With DFT-LDA, we obtain for In₃Ga₄AlP₈ (Pm) ([100], [010] shear strain component = +2.25%) an effective mass of electrons of 0.11 m₀.
With GGA-PBEsol, we obtain for FrKGaAgCl6 (F-43m) an effective mass of electrons of 0.25 m₀.
With TASK, we obtain for Al₇Sb₅As₂ (R3m) ((0001) in-plane biaxial strain of +2%) an effective mass of electrons of 0.25 m₀.
With r2SCAN meta-GGA, we obtain for Cd₆S₂SeTe₃ (Cm) an effective mass of electrons of 0.10 m₀.
Calculations on C₂H₆S₂ (P2₁2₁2₁) with rVV10 yield an effective mass of electrons of 1.60 m₀.
Calculations on Pb₂HfS₄ (Pbam) with r2SCAN meta-GGA (remark: doubtful) yield an effective mass of electrons of 0.56 m₀.
Calculations on C₁₈H₁₀Se₂ (P2₁/c) with r2SCAN+D3(BJ) (remark: doubtful) yield an effective mass of electrons of 3.61 m₀.
With r2SCAN+D3(BJ), we obtain for C₆H₅NO₃ (P2₁/m) (at 1 GPa) an effective mass of electrons of 1.95 m₀.
With r2SCAN meta-GGA, we obtain for Ca₄As₂ClI (R-3m) an effective mass of electrons of 0.46 m₀.
Calculations on AgP3O8 (C2/m) with GGA-PBEsol yield an effective mass of electrons of 0.56 m₀.
With r2SCAN meta-GGA, we obtain for Ca3P2O8 (Cmce) an effective mass of electrons of 0.88 m₀.
With SG4, we obtain for Sr₃CaZn₄O₈ (Pm) an effective mass of electrons of 0.30 m₀.
With r2SCAN+D3(BJ), we obtain for C₂H₆N₁₀S₂ (P-1) (remark: doubtful: two programs disagree under rVV10) an effective mass of electrons of 2.83 m₀.
With rMGGAC, we obtain for RbCuC₂ (P4₂/mmc) an effective mass of electrons of 0.46 m₀.
With DFT-LDA, we obtain for SrZrTeO₆ (P312) (at 6 GPa) an effective mass of electrons of 0.55 m₀.
Calculations on C2H6N10O2 (P-1) (+2% biaxial strain in the (001) plane, other dimensions held) with optB86b-vdW (remark: doubtful) yield an effective mass of electrons of 4.03 m₀.
Calculations on Na3LiGa4C4 (P-6m2) with r2SCAN meta-GGA (remark: doubtful: the gap is so narrow that the bands may be inverted) yield an effective mass of electrons of 0.37 m₀.
Calculations on AgPO₃ (silver metaphosphate) (R-3) with revTPSS yield an effective mass of electrons of 0.39 m₀.
Calculations on SnSi₅C₆ (P-4m2) with r2SCAN meta-GGA (remark: doubtful) yield an effective mass of electrons of 0.29 m₀.
When ZnS (hexagonal (C6v)) is measured, the electron mass is 0.28 m_e (single crystal). With r2SCAN meta-GGA, we obtain for 9R-zinc sulphide (R3m) an effective mass of electrons of 0.20 m₀.
Calculations on EuFCl (P4/nmm) (uniaxial strain ∥ [001]: +2%, transverse dimensions constant) with PBEsol+SOC (remark: doubtful: the gap is so narrow that the bands may be inverted) yield an effective mass of electrons of 1.03 m₀.
With r2SCAN meta-GGA, we obtain for Ga₃AlPAs₃ (P3m1) ((10-10) in-plane biaxial strain of +1%) an effective mass of electrons of 0.12 m₀.
Calculations on BaSrSn₂F₁₂ (R-3m) with r2SCAN meta-GGA yield an effective mass of electrons of 0.61 m₀.
Calculations on In2Se5 (Cc) (-1% uniaxial strain along [100]) with HLE16 yield an effective mass of electrons of 0.60 m₀.